Simulation summary

Cd2YAsO6 (R3) was studied in MACE-MPA-0 (machine-learned potential), where its E_form equals -1.89 eV atom⁻¹.